When a two-dimensional crystal of Se2 Te1 [#166] (1 monolayer) is calculated with DFT (LDA), the ionization potential is 5.66 eV.